Y6GaSn2 (P-62m), (10-10) surface, 14.2 Å film by DFT-HSE06 => workfunction 2.88 eV
Pt2GeSi2(010) slab (P21/m), 5.4 Å film by DFT-HSE06 => workfunction 4.64 eV
IrPt2S6 (C2/m), atomically thin sheet, 1 layer by HSE06+D3(BJ) => workfunction 6.57 eV
LuMn2Ge2(100) slab (I4/mmm), 3.8 Å film by DFT-r2SCAN (remark: doubtful) => workfunction 4.19 eV
IrPd3 (I4/mmm), (100) surface, 5.8 Å film by DFT-HSE06 => workfunction 5.27 eV
BaSr8Ca4(100) slab (I4/m), 7.4 Å film by SOGGA => workfunction 2.60 eV
FeCr2S4(001) slab (C2/m), 5.1 Å film by DFT-HSE06 (remark: doubtful: the result may have an error that comes from the set-up or the analysis) => workfunction 5.61 eV
Ca2Ag, slab cut parallel to the (10-10) plane, about 7 Å thick by DFT-PBEsol => workfunction 2.79 eV
GeSiC(010) slab (Cm), 6.6 Å film by optB88-vdW => workfunction 4.78 eV
La2Pd6Zn(0001) slab (P-3m1), 11.7 Å film by DFT-PBEsol => workfunction 4.65 eV
BaAl2Si2(101) slab (I4/mmm), 12.0 Å film by DFT (LDA) => workfunction 4.14 eV
TiFe2Si (Fm-3m), (110) surface, 8.0 Å film by BEEF-vdW => workfunction 4.56 eV